Calculated properties

Calculations on hexagonal tantalum diboride with PET-MAD-S 1.6 (machine-learned potential) (remark: without LO-TO splitting) yield a highest phonon wavenumber at q = 0 (without LO–TO splitting) of 832 cm^-1.
With r2SCAN meta-GGA, we obtain for Si3GeC6 (space group Cm) (-0.75% biaxial strain in the (100) plane) a lowest optical-branch frequency at the BZ center (negative for an imaginary mode) of 172.2 cm^-1.
With mBEEF, we obtain for WAu (space group Cmme) an electronic density of states near the Fermi level (within about 0.2 eV) of 0.561 states/eV per atom and a Fermi velocity averaged over the Fermi surface of 5.294 10⁵ m/s.
With HSE06 hybrid DFT, we obtain for Ti₃RuCN₃ (space group R3m) a theoretical electronic band gap of 0.00 eV.
Calculations on TeI3 (space group Cm) with HSE06+D3 yield a calculated density of 4.715 g/cc, an average nearest-neighbor distance of 2.845 Å, a unit cell dimension a of 7.573 Å, a b-axis lattice constant of 12.67 Å, a length of lattice vector c of 7.988 Å and a β (conventional cell) of 110.9 degrees.
With DFT (PBEsol), we obtain for tungsten trisulfide (space group Im3̄) (remark: without LO-TO splitting) a highest phonon wavenumber at q = 0 (without LO–TO splitting) of 461 cm^-1.
With AM05, we obtain for CaSc2ZrO6 (space group R3) (at 7.5 GPa) a theoretical electronic band gap of 4.44 eV.
Calculations on Al5P4Sb (space group R3m) (+0.5% biaxial strain in the (0001) plane) with PET-OMAD-S (machine-learned potential) yield a strain-induced change in total energy of 0.527 meV per atom and a mean biaxial stress (tension positive) of 0.761 GPa.
Calculations on V₅Mo₂ (space group I4/mmm) with r2SCAN meta-GGA yield a volume per atom of 13.9 Å^3/atom.
Calculations on InOF (space group P21/c) (on the lattice of ScOF) with DFT (PBEsol) (remark: without LO-TO splitting) yield a highest phonon wavenumber at q = 0 (without LO–TO splitting) of 743 cm^-1.
Calculations on CuAl₇ (space group Cmmm) with SG4 yield an electronic density of states near the Fermi level (within about 0.2 eV) of 0.344 states/eV per atom.
Calculations on Cu₂CdI₄ (space group P4̄2m) with r2SCAN meta-GGA yield a volume per atom of 33.4 Å^3/atom.